Computed values

Compound; Symmetry; System; Functional; Remark; Result
Eu in contact with Ga₂AsP (001); -; -; r2SCAN meta-GGA; -; interface energy -2.71 J/m^2
Pm-3m CoAl(111) on R-3c Al2O3(0001); -; -; r2SCAN+rVV10; -; "shortest interatomic distance across the interface 1.80 Å; dipole-induced potential shift at the interface 1.57 eV"
P63/mmc Lu(0001) on Fm-3m TaN(100); -; -; r2SCAN+rVV10; -; "interfacial work of separation 3.21 J/m^2; shortest interatomic distance across the interface 2.23 Å; contact potential difference (CPD) 0.463 eV"
bilayer of NaW₂O₂Br₆; -; -; r2SCAN+rVV10; -; "work of adhesion 0.242 J/m^2; tangential stiffness 18.3 GPa/nm; interlayer gap between outermost atomic planes 2.35 Å"
RbH (110) on Si₂CN₄ (100); -; -; r2SCAN+rVV10; -; "interfacial work of separation 1.23 J/m^2; shortest interatomic distance across the interface 1.49 Å; dipole-induced potential shift at the interface -1.48 eV"
SnS on SnS2; -; -; r2SCAN+rVV10 with HSE06 band edges; unreliable, as it has next to no gap; CBO (SnS relative to SnS₂) 1.69 eV
MoSi₂N₄/GaGeTe van der Waals heterostructure; -; -; HSE06 with r2SCAN's spin-orbit shift; -; "theoretical band gap of GaGeTe 1.58 eV; theoretical band gap of MoSi₂N₄ 2.40 eV"
Pnma MoO3(100) on I4/mmm Ba3In2O6(001); -; -; r2SCAN+rVV10 with HSE06 band edges; -; "VBO (MoO₃ relative to Ba₃In₂O₆) -1.84 eV; CBO (MoO₃ relative to Ba₃In₂O₆) -0.751 eV"
LaOI/Sb₂Te₃ van der Waals heterostructure; -; -; r2SCAN+rVV10 with HSE06 band edges; -; CBO (LaOI relative to Sb₂Te₃) 1.95 eV
P-3m1 La2O3(0001) on P21/c Ba3P14(011); -; -; r2SCAN+rVV10 with HSE06 band edges; -; "VBO (La₂O₃ relative to Ba₃P₁₄) -1.10 eV; CBO (La₂O₃ relative to Ba₃P₁₄) 1.74 eV"
Na₂PtO₂ (001) on MgSb₂O₆ (100); -; -; r2SCAN+rVV10; -; "interfacial work of separation 1.65 J/m^2; shortest interatomic distance across the interface 2.16 Å; dipole-induced potential shift at the interface -4.74 eV"
Sc₆Sn₂O; Fm3̄m; partner: Mg(0001); r2SCAN meta-GGA; -; "r2SCAN work of adhesion to Mg(0001) 1.60 J/m^2; wetting ratio Wad/2γ with Mg(0001) (r²SCAN) 1.311"
InGaSb₂ (100) [zincblende (110)]/ZnAs₂ (010) interface; -; -; r2SCAN+rVV10 with HSE06 band edges; -; "VBO (InGaSb₂ relative to ZnAs₂) 0.372 eV; CBO (InGaSb₂ relative to ZnAs₂) -0.395 eV"
MgSc₂S₄ (100) on SrBi₂Ta₂O₉ (100); -; -; r2SCAN+rVV10; -; "shortest interatomic distance across the interface 1.99 Å; dipole-induced potential shift at the interface 0.778 eV"
InGaAs₂ (112) [zincblende (110)] on ZnGa₂O₄ (110); -; -; r2SCAN+rVV10; -; "interfacial work of separation 1.21 J/m^2; shortest interatomic distance across the interface 1.95 Å; dipole-induced potential shift at the interface -0.426 eV"
Ag(001) on TaN-ended TaN(0001) (ε-TaN structure); -; -; r2SCAN+rVV10; -; "interfacial work of separation 1.57 J/m^2; effective work of adhesion min(W_sep, 2γ_metal) 1.57 J/m^2; θc 77.6 deg; separation between the metal and substrate slabs 2.34 Å"
Si (110)/GeSe (001) interface; -; -; r2SCAN+rVV10 with HSE06 band edges; -; "VBO (Si relative to GeSe) 0.0652 eV; CBO (Si relative to GeSe) -0.151 eV"
a-ErLaO₃/GaN insulator-semiconductor interface; -; -; dielectric-dependent PBE0; "a learned potential made the glass; 4f levels left out"; theoretical Eg,ins 5.27 eV
junction between In₀.₁₈₇₅Al₀.₀₆₂₅Ga₀.₇₅As and In₀.₃₇₅Ga₀.₆₂₅As₀.₃₇₅P₀.₆₂₅, strained to GaAs (001); -; -; HSE06 with spin–orbit coupling; -; "CBO (In₀.₃₇₅Ga₀.₆₂₅As₀.₃₇₅P₀.₆₂₅ relative to In₀.₁₈₇₅Al₀.₀₆₂₅Ga₀.₇₅As) 0.157 eV; VBO (In₀.₁₈₇₅Al₀.₀₆₂₅Ga₀.₇₅As relative to In₀.₃₇₅Ga₀.₆₂₅As₀.₃₇₅P₀.₆₂₅) 0.281 eV; theoretical band gap of In₀.₁₈₇₅Al₀.₀₆₂₅Ga₀.₇₅As 1.12 eV; theoretical band gap of In₀.₃₇₅Ga₀.₆₂₅As₀.₃₇₅P₀.₆₂₅ 1.56 eV"
Cd0.0625Mg0.9375Se/InP on Cd0.0625Mg0.9375Se(110); -; -; HSE06 with spin–orbit coupling; -; "VBO (Cd₀.₀₆₂₅Mg₀.₉₃₇₅Se relative to InP) -1.34 eV; theoretical band gap of Cd₀.₀₆₂₅Mg₀.₉₃₇₅Se 3.33 eV; theoretical band gap of InP 1.24 eV"
BiF₃ (101) on YF₃ (101); -; -; r2SCAN+rVV10; -; "interfacial work of separation 1.32 J/m^2; shortest interatomic distance across the interface 2.30 Å; dipole-induced potential shift at the interface 0.0917 eV"
ZrN (100)/HfSiO₄ (101) interface, fit 2; -; -; r2SCAN+rVV10 with HSE06 band edges; this method failed a lab check: a barrier's change between two metals on one substrate; "Schottky barrier height for electrons 2.64 eV; Schottky barrier height for holes 4.65 eV"
MoO₃ (100)/ScF₃ (110) interface; -; -; r2SCAN+rVV10 with HSE06 band edges; -; "VBO (MoO₃ relative to ScF₃) 1.78 eV; CBO (MoO₃ relative to ScF₃) -3.80 eV"
LaOCl (001) on KMgF₃ (100); -; -; r2SCAN+rVV10; -; "interfacial work of separation 0.447 J/m^2; shortest interatomic distance across the interface 2.63 Å; dipole-induced potential shift at the interface -0.549 eV"
Y3Zr2N4; P-3m1; -; r2SCAN meta-GGA; the crystal is unstable; negative of the reaction energy with solid Cu 1.37 eV per Cu atom
hexagonal NbN (101̄0)/LiNbO₂ (0001) interface; -; -; r2SCAN+rVV10 with HSE06 band edges; this method failed a lab check: a barrier's change between two metals on one substrate; "Schottky barrier height for electrons 2.20 eV; Schottky barrier height for holes 0.160 eV"
W(110) on Ti-ended Ti2AlN(0001) (211 MAX structure); -; -; r2SCAN+rVV10; -; "interfacial work of separation 6.26 J/m^2; effective work of adhesion min(W_sep, 2γ_metal) 6.26 J/m^2; θc 53.2 deg; separation between the metal and substrate slabs 2.33 Å"
In (101) on Co₂AlSi₂ (0001); -; -; r2SCAN+rVV10; -; "interfacial work of separation 1.61 J/m^2; shortest interatomic distance across the interface 2.67 Å; contact potential difference (CPD) -1.14 eV"
Mg₂Si (111) on La₂SiO₅ (100); -; -; r2SCAN+rVV10; -; "interfacial work of separation 1.10 J/m^2; shortest interatomic distance across the interface 1.98 Å; dipole-induced potential shift at the interface 1.58 eV"
Au (100) on 4H SiC (101̄0); -; -; r2SCAN+rVV10; this method failed a lab check: work of separation; interfacial work of separation 2.72 J/m^2
R-3m LaSb5O12(10-11) on P63/mmc MoTe2(0001); -; -; r2SCAN+rVV10; -; "interfacial work of separation 0.271 J/m^2; shortest interatomic distance across the interface 1.92 Å; dipole-induced potential shift at the interface 2.14 eV"
BaSe (100) on hexagonal MoTe₂ (0001); -; -; r2SCAN+rVV10; -; "interfacial work of separation 0.340 J/m^2; shortest interatomic distance across the interface 3.68 Å; dipole-induced potential shift at the interface -0.493 eV"